DFT results

Nb3B2 (P4/mbm), (100) surface, 12.3 Å film
functional: PBE
remark: doubtful: it includes the strain energy of another functional's geometry
surface energy: 3.3 J/m²

4H-SiC (P63mc), Al substituting for Si (site 1 of 2), 1 in 16
functional: PBE
substitution energy: 1.6 eV

Ga₂SeS (R3m), 2D sheet, 2 monolayers
functional: PBE+D3(BJ)
mean distance to the nearest neighbour: 2.420 Å
height between the outermost atoms: 12.57 Å
mean spacing of the layers: 7.842 Å

Hf₃TiN₂ (Amm2)
functional: PET-OMat-S (machine-learned potential)
remark: without LO-TO splitting
top optical phonon: 547 cm⁻¹

Ge₂SSe (P2₁/m)
functional: LDA
hole mass (harmonic mean over directions): 0.454 m_e

Si₄C₃Ge (Amm2), B_C (site 1 of 2), 16.7% B doping
functional: r2SCAN
lattice constant a: 3.202 Å
lattice constant b: 6.693 Å
lattice constant c: 9.638 Å
mean distance from the doped site to its 4 nearest neighbours: 1.990 Å
change in volume per atom: 2.429 %

B₂AsSb (R3m), (11-20) face, 3.6 Å thick
functional: PBE
mean distance to the nearest neighbour: 2.046 Å
distance between the film's outermost nuclei: 2.397 Å
shortest distance between two atoms: 1.976 Å

PbGe₃SSeTe₂ (Pmm2)
functional: optB88-vdW
remark: doubtful: it includes the strain energy of another functional's geometry
energy of mixing from Pb4SSeTe2 and Ge4SSeTe2 in the Pmm2 structure: 3.733 meV/atom